Task: estimate the PBE0-D3(BJ)//ωB97X-D3(BJ) result for the dissociation of TaF₄(NiPr₂) into TaF₃(NiPr₂) and F in the gas phase (remark: not checked against measurements).
Answer: bond dissociation energy at 0 K 5.86 eV

Q: What does ωB97M-V//ωB97X-D3(BJ) give for the gas-phase dissociation YCp2Br → YCpBr + Cp (remark: not checked against measurements)?
A: The bond dissociation energy at 0 K is 4.60 eV.

Task: estimate the ωB97M-V//ωB97X-D3(BJ) result for the gas-phase dissociation Ni(OH)(dmamp) → Ni(dmamp) + OH (dmamp: 1-dimethylamino-2-methyl-2-propoxo) (remark: not checked against measurements).
Answer: bond dissociation energy at 0 K 4.14 eV

Task: estimate the CCSD(T)//ωB97X-D3(BJ) result for the gas-phase dissociation WF4Cl2 → WF3Cl2 + F (remark: not checked against measurements; some of this molecule's thresholds have a large triples correction).
Answer: bond dissociation energy at 0 K 4.34 eV

Task: estimate the r2SCAN-D4//ωB97X-D3(BJ) result for the gas-phase reaction Pt(OH)[MeC(NMe)2] → Pt(OH) + MeC(NMe)2 (Me-amd: N,N'-dimethylacetamidinato) (remark: not checked against measurements).
Answer: bond dissociation energy at 0 K 3.83 eV

Q: What does r2SCAN-D4//ωB97X-D3(BJ) give for the gas-phase dissociation YCl2(NMe2) → YCl(NMe2) + Cl (remark: not checked against measurements)?
A: The bond dissociation energy at 0 K is 5.40 eV.

Q: What does B2GP-PLYP-D3(BJ)//ωB97X-D3(BJ) give for the gas-phase dissociation Pd(MeCp)(allyl) → Pd(MeCp) + allyl (remark: not checked against measurements)?
A: The bond dissociation energy at 0 K is 3.38 eV.

Task: estimate the r2SCAN-D4//ωB97X-D3(BJ) result for the gas-phase dissociation Fe(CO)4(NMe3) → Fe(CO)3(NMe3) + CO (remark: not checked against measurements; the double hybrid and the other functionals disagree).
Answer: bond dissociation energy at 0 K 1.45 eV

Task: estimate the PBE0-D3(BJ)//ωB97X-D3(BJ) result for the gas-phase dissociation Sc(NH2)(OEt)2 → Sc(OEt)2 + NH2 (remark: not checked against measurements).
Answer: bond dissociation energy at 0 K 4.09 eV

Q: What does B2GP-PLYP-D3(BJ)//ωB97X-D3(BJ) give for the gas-phase dissociation Y(NH2)(OiPr)2 → Y(OiPr)2 + NH2 (remark: not checked against measurements)?
A: The bond dissociation energy at 0 K is 3.97 eV.

Task: estimate the r2SCAN-D4//ωB97X-D3(BJ) result for the gas-phase dissociation WCl5(NMe3) → WCl5 + NMe3 (remark: not checked against measurements).
Answer: bond dissociation energy at 0 K 1.00 eV

Task: estimate the r2SCAN-D4//ωB97X-D3(BJ) result for the gas-phase dissociation PtHMe(cod) → PtMe(cod) + H (cod: 1,5-cyclooctadiene) (remark: not checked against measurements).
Answer: bond dissociation energy at 0 K 3.45 eV

Task: estimate the ωB97M-V//ωB97X-D3(BJ) result for the gas-phase dissociation WCl5(NEt2) → WCl5 + NEt2 (remark: not checked against measurements).
Answer: bond dissociation energy at 0 K 1.91 eV

Task: estimate the CCSD(T)//ωB97X-D3(BJ) result for the gas-phase dissociation WCp(NO) → WCp + NO (remark: not checked against measurements; some of this molecule's thresholds have a large triples correction; a ground state's spin is unsure; a structure keeps a stray imaginary mode).
Answer: bond dissociation energy at 0 K 3.81 eV

Q: What does PBE0-D3(BJ)//ωB97X-D3(BJ) give for the gas-phase dissociation MnCp(CO)(SMe2) → MnCp(SMe2) + CO (remark: not checked against measurements)?
A: The bond dissociation energy at 0 K is 1.47 eV.

Task: estimate the ωB97M-V//ωB97X-D3(BJ) result for the gas-phase dissociation Te(tBu)Cl → Te(tBu) + Cl (remark: not checked against measurements).
Answer: bond dissociation energy at 0 K 2.72 eV

Task: estimate the r2SCAN-D4//ωB97X-D3(BJ) result for the gas-phase dissociation Mn(iPr-amd)2 → Mn(iPr-amd) + iPr-amd (iPr-amd: N,N'-diisopropylacetamidinato) (remark: not checked against measurements).
Answer: bond dissociation energy at 0 K 3.87 eV

Q: What does PBE0-D3(BJ)//ωB97X-D3(BJ) give for the gas-phase dissociation Mg(SiMe3)Cl → Mg(SiMe3) + Cl (remark: not checked against measurements)?
A: The bond dissociation energy at 0 K is 4.75 eV.

Task: estimate the CCSD(T)//ωB97X-D3(BJ) result for the gas-phase dissociation MoO2(OiPr) → MoO2 + OiPr (remark: not checked against measurements; some of this molecule's thresholds have a large triples correction).
Answer: bond dissociation energy at 0 K 4.71 eV

Task: estimate the r2SCAN-D4//ωB97X-D3(BJ) result for the gas-phase dissociation Ni(OH)(dmamp) → Ni(OH) + dmamp (dmamp: 1-dimethylamino-2-methyl-2-propoxo) (remark: not checked against measurements; the double hybrid and the other functionals disagree).
Answer: bond dissociation energy at 0 K 4.45 eV

Q: What does ωB97M-V//ωB97X-D3(BJ) give for the gas-phase dissociation Pt(CO)3(py) → Pt(CO)2(py) + CO (py: pyridine) (remark: not checked against measurements)?
A: The bond dissociation energy at 0 K is 0.64 eV.

Q: What does r2SCAN-D4//ωB97X-D3(BJ) give for the dissociation of Nb(CF₃)Cl₄ into Nb(CF₃)Cl₃ and Cl in the gas phase (remark: not checked against measurements)?
A: The bond dissociation energy at 0 K is 3.33 eV.

Task: estimate the B2GP-PLYP-D3(BJ)//ωB97X-D3(BJ) result for the gas-phase dissociation Co(CO)2(NO)(thf) → Co(CO)(NO)(thf) + CO (thf: tetrahydrofuran) (remark: not checked against measurements).
Answer: bond dissociation energy at 0 K 1.68 eV

Q: What does B2GP-PLYP-D3(BJ)//ωB97X-D3(BJ) give for Cr(CO)₅(PF₃) → Cr(CO)₅ + PF₃ (gas phase) (remark: not checked against measurements)?
A: The bond dissociation energy at 0 K is 2.07 eV.